1. the reaction Ru(EtCp)(dmpd)* → Ru(CH3C(CH2)CHC(CH2)CH2)(EtCp)* + H* on Ru(10-15) precovered with 1.2 (EtCp) per nm², 1.69 nm² cell, dmpd: 2,4-dimethylpentadienyl: optB88-vdW//rev-vdW-DF2 (remark: the same calculation in rev-vdW-DF2 missed its lab check on clean surfaces' barriers) E<sub>a</sub> from the adsorbed reactant 0.80 eV, apparent activation energy relative to the gas-phase reactant -3.07 eV
2. perovskite SrTiO3 with 4 Ba for Sr in 8 formula units, one quasi-random cell, (111) film clamped to the lattice of SrRuO3, space group Cc, pseudocubic axes a ≤ b ≤ c: DFT-PBEsol (remark: not checked against measurements; for one orientation of the dopants) cell length a 3.921 Å, b 3.921 Å, c lattice parameter 3.924 Å, volume per formula unit 60.32 Å3, mean bridging-anion bond angle between neighbouring octahedra 174.5 degrees, maximum deviation from 90° of the angles between lattice vectors 0.7 degrees
3. aqueous conversion of [Fe(C5H8NO4)(OH)(H2O)3]⁺ (octahedral, sextet, ligand bound by 1 amine N and 1 carboxyl O, protonated at carboxyl O) to [Fe(C5H8NO4)(OH)(H2O)4]⁺ (octahedral, sextet, ligand bound by 1 carboxyl O, protonated at amine N), balanced by liquid water; ligand, in any protonation state: L-glutamate: PBE0-D3(BJ)/SMD//B3LYP-D4 with no outer waters (remark: not checked against measurements) standard Gibbs free energy change at 25 °C 10.2 kJ/mol
4. oxygen vacancy with 2 incorporated hydrogen atoms near the interface of amorphous La<sub>2</sub>O<sub>3</sub> on amorphous SiO<sub>2</sub>, depth in a-SiO<sub>2</sub> = 1.6 Å, relative to interface 1: DFT-HSE06 (remark: one site in one model; a metastable level; this method missed its lab check) E(+1/0) − E<sub>V</sub>, with E<sub>V</sub> of amorphous La<sub>2</sub>O<sub>3</sub> 0.25 eV
5. epi-Si<sub>0.5</sub>Ge<sub>0.5</sub> on (001) Si with no strain relaxation, Si atom (bonded to 3 Si at 2.34 to 2.48 Å; 2.0 Å from the defect's centre; 7.7 Å into the Si0.5Ge0.5 from the other interface) at a Ge vacancy (charge 0; 7.8 Å into the Si0.5Ge0.5 from the interface) in a stack: r2SCAN ΔSCF on HSE06 geometries (remark: atoms' shifts narrowly missed their lab check; one small model of the interface; the frozen core made Si's shifts 12% too large in test molecules) Si 2p BE shift (reference: mean line position inside defect-free Si<sub>0.5</sub>Ge<sub>0.5</sub>) -0.14 eV
6. SiO<sub>2</sub>(101) (α-cristobalite, 4.9 single silanols/nm²), reaction O-SiMe(NMe2)2* + H2O → O-SiMe(NMe2)(OH)* + HNMe2 (co-reactant's ligand exchange; following O-H* + SiMe(NMe2)3 → O-SiMe(NMe2)2* + HNMe2; the grafted Si is bonded to one O of the surface), cell area 1.63 nm²: r2SCAN+rVV10 highest occupied level of the slab relative to the vacuum level before the reaction -5.12 eV, lowest unoccupied eigenvalue of the slab prior to the step (E<sub>vac</sub> = 0) -0.97 eV, highest occupied level of the slab relative to the vacuum level after the reaction and removal of any gaseous product -5.57 eV, vacuum-referenced LUMO level of the slab after the step and desorption of any gaseous product -1.18 eV
7. θ-Al<sub>2</sub>O<sub>3</sub>, defect pair of a missing O atom and a Hf atom occupying an Al lattice site, most stable geometry for each charge state: DD-r2SCAN (remark: not checked against measurements) relaxation volume ΔV<sub>rel</sub> of the 0 charge state 6.7 Å3
8. Ge(111):H (1 H per top Ge), etch step (*Ge)SiF3 + HF(g) → *GeH + SiF4(g) (HF breaking the last Si-Ge back bond), cell area 1.25 nm²: transition-state theory on RPBE//r2SCAN+rVV10 (remark: r2SCAN+rVV10 missed its lab check on barriers) log10 of the reaction rate per free site in s⁻¹ from the gas phase at 1 Torr and 25 °C -22.7, log10 of the reaction rate per free site in s⁻¹ from the gas phase at 1 Torr and 250 °C -11.9, log10 of the reaction rate per free site in s⁻¹ from the gas phase at 1 Torr and 600 °C -6.1